Simulation summary

## C2/m β-Ga2O3 with 1.67% Nb substitution on the Ga sublattice (6.3×10²⁰ dopants/cm³), dopants neutral and periodically repeated, 6-fold coordinated by O, cell held at the undoped r2SCAN lattice, Wyckoff site symmetry m
r2SCAN meta-GGA results
remark: not checked against measurements
mean linear eigenstrain of the cell: 0.265 %
linear strain along a after variable-cell relaxation: 0.231 %
Δb/b₀ on relaxing the cell: 0.341 %
linear strain along the a×b direction for a fully relaxed cell: 0.224 %
fractional lattice constant change divided by dopant number density: 4.18 Å³
calculated energy gap change attributable purely to doping-induced lattice strain: -0.063 eV

## cubic diamond (Fd-3m) with 0.781% substitution of C by Bi (dopant density 1.4×10²¹ cm⁻³), neutral dopants in a periodic supercell, undoped r2SCAN lattice parameters
r2SCAN meta-GGA results
mean linear eigenstrain of the cell: 0.977 %
fractional lattice constant change divided by dopant number density: 7.05 Å³

## S-doped GaAlAs2 (P-4m2, 3.12% of As sites substituted, 6.8×10²⁰ cm⁻³), ordered alloy phase, periodic dopants in the neutral charge state, lattice vectors of the r2SCAN-relaxed undoped host
r2SCAN meta-GGA results
remark: not checked against measurements; rough, as the carriers share unlike valleys
mean linear eigenstrain of the cell: -0.002 %
lattice strain Δc/c₀ at zero stress: 0.021 %
strain normal to the c axis if the cell were allowed to relax: -0.014 %
fractional lattice constant change divided by dopant number density: -0.03 Å³
calculated energy gap change attributable purely to doping-induced lattice strain: 0.000 eV

## Zn2SnO4 (P4122) doped with Hf on 6.25% of the Sn sites (7.7×10²⁰ cm⁻³), neutral dopants in a periodic supercell, undoped r2SCAN lattice parameters
r2SCAN meta-GGA results
remark: not checked against measurements
mean linear eigenstrain of the cell: 0.012 %
lattice strain Δc/c₀ at zero stress: -0.011 %
strain normal to the c axis if the cell were allowed to relax: 0.023 %
fractional lattice constant change divided by dopant number density: 0.15 Å³
calculated energy gap change attributable purely to doping-induced lattice strain: -0.001 eV

## P6₃mc phase of AlN with 1.39% of its aluminum atoms replaced by carbon (6.7×10²⁰ cm⁻³), periodic array of neutral dopants, at the undoped r2SCAN lattice, site symmetry m
r2SCAN meta-GGA results
remark: not checked against measurements; another form is close in energy, and other methods may prefer it
mean linear eigenstrain of the cell: -0.136 %
lattice strain Δc/c₀ at zero stress: -0.279 %
strain normal to the c axis if the cell were allowed to relax: -0.065 %
fractional lattice constant change divided by dopant number density: -2.04 Å³
calculated energy gap change attributable purely to doping-induced lattice strain: 0.026 eV

## P6₃mc phase of GaN with 1.39% of its gallium atoms replaced by lead (6.1×10²⁰ cm⁻³), neutral dopants in a periodic supercell, undoped r2SCAN lattice parameters
r2SCAN meta-GGA results
remark: not checked against measurements
mean linear eigenstrain of the cell: 0.268 %
lattice strain Δc/c₀ at zero stress: 0.304 %
strain normal to the c axis if the cell were allowed to relax: 0.250 %
fractional lattice constant change divided by dopant number density: 4.39 Å³
calculated energy gap change attributable purely to doping-induced lattice strain: -0.056 eV

## F-43m AlP with [Se_P] = 1.5×10²¹ cm⁻³ (6.25% of P sites), neutral dopants in a periodic supercell, undoped r2SCAN lattice parameters
r2SCAN meta-GGA results
remark: not checked against measurements
mean linear eigenstrain of the cell: 0.102 %
fractional lattice constant change divided by dopant number density: 0.67 Å³
calculated energy gap change attributable purely to doping-induced lattice strain: 0.005 eV

## cubic SrTiO3 (Pm-3m) with Nb at 3.7% of the Ti positions and a dopant density of 6.2 × 10²⁰ /cm³, neutral dopants in a periodic supercell, undoped r2SCAN lattice parameters
r2SCAN meta-GGA results
remark: not checked against measurements; forms that distort the whole host were lower
mean linear eigenstrain of the cell: 0.132 %
fractional lattice constant change divided by dopant number density: 2.12 Å³
calculated energy gap change attributable purely to doping-induced lattice strain: -0.009 eV